[GGA-PBEsol] layered hexagonal (held flat) AlN with Mg on 12.5% of the cation sites and Zr on 12.5% of the cation sites, with the dopants confined to every second basal plane, fully relaxed Al₃₆Mg₆Zr₆N₄₈ supercell (remark: not checked against measurements): energy above the wurtzite phase = 116.8 meV per formula unit